First-principles data

[r2SCAN+D3(BJ)] SnHf2S6 (P-31m, No. 162), atomically thin sheet, 3-layer: mean electron effective mass = 0.38 electron masses
[LDA] Zn2SrRb2S4 (C2/m, No. 12): mean electron effective mass = 0.25 electron masses
[r²SCAN] WSeO6 (R-3, No. 148): mean electron effective mass = 0.83 electron masses
[LDA] GaPbF5 (C2/c, No. 15): mean electron effective mass = 0.56 electron masses
[LDA] Cd6Te3S2Se (Cm): mean electron effective mass = 0.05 electron masses
[r²SCAN] ZnHfO3 (R-3): mean electron effective mass = 0.41 electron masses
[r²SCAN] WVO5 (P4/n, No. 85): mean electron effective mass = 1.16 electron masses
[r²SCAN] Hg2Zn3Se2Te3 (Cm, No. 8): mean electron effective mass = 0.06 electron masses
[PBEsol] CuBiSrS2Te (Cmcm, No. 63): mean electron effective mass = 0.30 electron masses
[r2SCAN+D3(BJ)] magnesium hafnate (MgHfO3) (R-3, No. 148): mean electron effective mass = 2.14 electron masses
[WC] Al4GaPSb4 (Imm2, No. 44): mean electron effective mass = 0.10 electron masses
[WC] Cs2SrZn2Se4 (C2/m): mean electron effective mass = 0.21 electron masses
[mTASK] ZrHf4S4Se6 (Cm, No. 8) (remark: doubtful): mean electron effective mass = 0.57 electron masses
[HSE06] SnNa2GeF4Br2 (Pm, No. 6): mean electron effective mass = 0.71 electron masses
[PBEsol] TlHgRbCl6 (P312, No. 149): mean electron effective mass = 0.76 electron masses
[r²SCAN] Zn3Mg3S5Se (Cm, No. 8): mean electron effective mass = 0.23 electron masses